{"formula": "LaCoIn5", "sg": "P4/mmm", "xc": "AM05", "volume per atom [A^3/atom]": 22.7}
{"formula": "FeNi2ZnN", "sg": "P4/mmm", "xc": "SevenNet-l3i5 (machine-learned potential)", "lowest optical phonon frequency at Γ (imaginary shown as negative) [cm⁻¹]": 68.75}
{"formula": "BSi2Bi", "sg": "I-42d", "xc": "DFT-PBEsol", "volume per atom [A^3/atom]": 19.1}
{"formula": "Sr3PbTe4", "sg": "Pmmm", "xc": "GAM", "average electron effective mass [m_0]": 0.18}
{"formula": "NiCoO2", "sg": "R-3m", "xc": "r²SCAN+rVV10", "volume per atom [A^3/atom]": 9.3}
{"formula": "Li2ZnSi", "sg": "F-43m", "xc": "B3PW91", "theoretical lowest direct bandgap [eV]": 2.161}
{"formula": "YScIn2N4", "sg": "I4/mmm", "case": "at 4 GPa", "xc": "DFT-HSE06", "lowest optical phonon frequency at Γ (imaginary shown as negative) [cm⁻¹]": 131.2}
{"formula": "HfTiZn4", "sg": "Pmmm", "xc": "DFT-PBEsol", "B0 [GPa]": 119}
{"formula": "CaYS2", "sg": "R-3m", "xc": "DFT-r2SCAN", "density of states within about 0.2 eV of the Fermi energy [states/eV per atom]": 0.335, "average Fermi velocity [10⁵ m/s]": 6.685, "ħω_p (directional average) [eV]": 4.697, "ħω_p,ab [eV]": 5.056, "c-axis Drude plasma frequency [eV]": 3.880, "⟨ρλ⟩ (orientational average) [10⁻¹⁶ Ω m²]": 17.00}
{"formula": "BaAgBiTe3", "sg": "P21/m", "xc": "MS2", "remark": "doubtful: it includes the strain energy of another functional's geometry", "E_f [eV atom⁻¹]": -0.75}
{"formula": "HgGaBr4", "sg": "P-1", "xc": "r²SCAN+D3(BJ)", "remark": "without LO-TO splitting", "maximum zone-center phonon frequency (no LO-TO splitting) [cm⁻¹]": 295}
{"formula": "ordered W0.25Mo0.75Te2", "sg": "Imm2", "case": "+3% biaxial strain in the (010) plane", "xc": "rVV10", "volume per atom [A^3/atom]": 27.7}